Simulation summary

At the DFT-LDA level, In$_{2}$HgTe$_{2}$ (P$\bar{1}$, No. 2) shows a density of states within about 0.4 eV of the Fermi level of 0.360 states/eV per atom. At the DFT (PBEsol) level, VAu$_{3}$ (Pm$\bar{3}$m, No. 221) shows a spin polarisation near the Fermi level of 53.56 % and a largest spin moment on one atom of 2.633 μB. According to r2SCAN+SOC, Pb substituting for Mg in MgTi3C (Pm-3m) (1 in 7) has a density of states within about 0.4 eV of the Fermi level of 0.587 states/eV per atom. At the DFT (r2SCAN) level, the (010) surface of Ti4Fe2As3 (Amm2) (11.1 Å film) (remark: doubtful) shows a mean distance to the nearest neighbour of 2.499 Å, a distance between the film's outermost nuclei of 10.11 Å and a shortest distance between two atoms of 2.379 Å. At the DFT (PBEsol) level, a (10$\bar{1}$0)-oriented film of Y$_{3}$PtIn$_{3}$Sn$_{2}$ (ca. 13 Å thick, in the ordered crystal's own setting, outermost Sn sites occupied by Ge) shows a work function of 3.3 eV. At the PBEsol+DMFT level, B$_\text{N}$ in hexagonal Co$_{3}$N (site fraction 1/6) shows a largest lasting moment of a d shell in the paramagnet of 0.646 μB and a largest instantaneous moment of a d shell of 1.579 μB. According to DFT (r2SCAN), Hf$_{8}$Al(101) surface (I4/mmm, No. 139) (7.8-Å-thick slab) has a work function of 3.6 eV. At the DFT (PBEsol) level, Ba$_{2}$Tb$_{2}$Co$_{4}$O$_{11}$ (Pmmm, No. 47) shows a density of states within about 0.4 eV of the Fermi level of 1.284 states/eV per atom, a spin polarisation near the Fermi level of -78.71 % and a largest spin moment on one atom of 5.989 μB. According to vdW-DF-cx, InGaAl4P2Sb4 (Cm) (remark: doubtful: it includes the strain energy of another functional's geometry) has an energy of mixing from GaAl2PSb2 and InAl2PSb2 in the Imm2 structure of 0.882 meV/atom. According to HISS, CsZnInP$_{2}$(010) surface (C2/m, No. 12) (4.2-Å-thick slab) has a calculated band gap of 2.3 eV. At the rev-vdW-DF2 level, Pd$_\text{Si}$ in HfNi$_{2}$Si$_{2}$ (I4/mmm, No. 139) (25% Pd-doped) shows a density of states within about 0.4 eV of the Fermi level of 0.706 states/eV per atom. According to DFT (r2SCAN), Sn$_\text{Al}$ (next to 3 As and 1 P) in Ga$_{4}$Al$_{2}$P$_{5}$As (P3m1, No. 156) (site fraction 1/6) has a lattice constant a of 3.893 Å, a lattice constant c of 19.23 Å, a mean distance from the doped site to its 4 nearest neighbours of 2.572 Å and a change in volume per atom of 1.522 %.